Formula  Symmetry  Method  Bare Drude plasma energy [eV]  Minimum unscreened plasma energy over polarizations [eV]  Lowest-energy plasmon [eV]  Solar absorptivity of the opaque material [%]  Luminous transmittance of a 10 nm thick film [%]  Hyperbolic spectral bandwidth Δ(ħω) [eV]
LaScPt2Si2  P-3m1  r2SCAN  4.18  3.66  15.31  51  32  0.00
Lu<sub>5</sub>Ge<sub>3</sub>C  P6<sub>3</sub>/mcm  r2SCAN  2.25  1.41  15.99  52  30  0.00